At the PET-OMAD-S (machine-learned potential) level, Ti$_5$Cu (No. 65) (remark: doubtful: it relaxed to a cell whose proportions differ from the given one's by over 8%) shows a shear modulus (Hill average) of 35.29 GPa, a Young's modulus (Hill average) of 95.44 GPa, a Poisson's ratio (Hill average) of 0.352, a longitudinal speed of sound in a polycrystal of 5.363 km/s, a transverse speed of sound in a polycrystal of 2.563 km/s and an elastic Debye temperature of 343.4 K.
According to r2SCAN+D3(BJ), TaSn$_3$S$_4$Se$_4$ (No. 156) (remark: without LO-TO splitting) has a highest zone-center phonon frequency of 368 cm-1.
According to HLE17, Ca$_6$SSe$_5$ (No. 12) (remark: doubtful) has a mean electron effective mass of 0.50 m_e.
At the PBEsol level, Al3Zn5P4 (Cm) shows a volume of 15.9 Å³/atom.
At the PBEsol level, Ca$_6$Se$_3$O$_2$ (No. 12) (-1% (001) biaxial strain) shows a volume of 21.8 Å³/atom.
According to LDA, WZn$_7$ (No. 225) has a density of states within about 0.2 eV of the Fermi level of 0.272 states/eV per atom.
At the HSE06 level, Zr2CO (R3m) (on the lattice of Ti2CO) shows a density of states within about 0.2 eV of the Fermi level of 0.110 states/eV per atom.
At the vdW-DF3-opt2 level, Ba$_4$N$_2$HBr (No. 166) shows a hole mass (harmonic mean over directions) of 1.423 m_e.